Cr5NiIr6 [Immm] by DFT-r2SCAN => volume 13.4 Å³/atom